According to r2SCAN+U, PbMg7Ni16O32 [C2] has an enthalpy of formation of -1.49 eV/atom.